First-principles data

Q: What does r²SCAN give for LaHfNbIr2 (I-4m2)?
A: The ε_2 at 3 eV excluding the intraband (Drude) term is 12 and the ε_2 at 5 eV excluding the intraband (Drude) term is 12.

Q: What does r²SCAN give for ScNiRuGa (F-43m) (remark: metallic, and in good metals electrons carry most of the heat)?
A: The K/G is 2.14, the longitudinal sound velocity is 5.80 km/s, the transverse sound velocity is 3.11 km/s, the v_m is 3.48 km/s, the Debye temperature is 428 K and the lower limit of lattice thermal conductivity is 1.1 W m⁻¹ K⁻¹.

Task: estimate the r²SCAN result for ZrCu2Zn (P6_3/mmc).
Answer: stiffness coefficient c11 213 GPa, stiffness coefficient c12 104 GPa, stiffness coefficient c13 85.2 GPa, stiffness coefficient c33 239 GPa and stiffness coefficient c44 50.0 GPa

Task: estimate the r2SCAN+rVV10 result for C12H20Cl2PdS2 (P-1).
Answer: m_h* along a 10 m_e

Task: estimate the r2SCAN+rVV10 shifted to the HSE06 gap result for RbSeH·H2O (Cmc2_1).
Answer: index of refraction along a at a wavelength of 589 nm 1.77, n_b(589 nm) 1.74 and refractive index for 589 nm light polarised parallel to the c-axis 1.76

Task: estimate the r2SCAN+rVV10 result for C16H13N3O2 (P-1).
Answer: mean C Bader volume 10.0 Å^3, mean H Bader volume 6.5 Å^3, mean O Bader volume 16.7 Å^3 and mean N Bader volume 12.6 Å^3

Task: estimate the r²SCAN result for MgAuGa (Pnma).
Answer: Ga quadrupolar coupling constant C_Q (absolute value) 18.0 MHz and highest pure quadrupole resonance frequency of gallium 9.66 MHz

Task: estimate the r2SCAN+rVV10 result for Ba2SiSe4 (P2_1/c).
Answer: m_e* (4° from a*) 0.74 m_e, electron effective mass along b 0.85 m_e and effective mass m_n* for electrons 4° away from the c axis 1.6 m_e

Q: What does r²SCAN give for ZrPd2Zn (Pmmn)?
A: The Zr 4d PDOS at E_F (states/eV/Zr atom) is 0.98, the Pd 4d PDOS at E_F (states/eV/Pd atom) is 0.21 and the Zn 3d PDOS at E_F (states/eV/Zn atom) is 0.012.

Q: What does r²SCAN give for HfPtIn (P-62c)?
A: The electronic density of states at the Fermi level N(E_F) is 0.33 per eV per atom.

Task: estimate the r²SCAN result for Ni8Sn (I4/mmm).
Answer: reflectivity for light of wavelength 450 nm 59 %, reflectivity for light of wavelength 550 nm 64 %, reflectivity for light of wavelength 633 nm 67 % and reflectivity for light of wavelength 650 nm 68 %

Q: What does r²SCAN give for MgZr4Pd (P4/mmm) (remark: metallic, and in good metals electrons carry most of the heat)?
A: The K/G is 2.70, the longitudinal sound velocity is 4.41 km/s, the transverse sound velocity is 2.19 km/s, the v_m is 2.46 km/s, the Debye temperature is 263 K and the lower limit of lattice thermal conductivity is 0.63 W m⁻¹ K⁻¹.